First-principles data

Within DFT-PBEsol, Cu₂GaAl₃ in P4̄m2 is found to have a DOS within ~0.2 eV of E_F of 0.284 states/eV per atom, a shear modulus (VRH average) of 57.65 GPa, an E_VRH of 145.7 GPa, an elastic stiffness coefficient c11 of 184.6 GPa, an elastic stiffness coefficient c12 of 49.95 GPa and an elastic stiffness coefficient c13 of 69.71 GPa.

Within rVV10, PtPdSe₄ in C2/m ((100)-plane biaxial strain: +0.75%) is found to have a DOS within ~0.2 eV of E_F of 0.374 states/eV per atom, a strain energy of 1.040 meV/atom and a ⟨σ_∥⟩ (tension positive) of 1.059 GPa.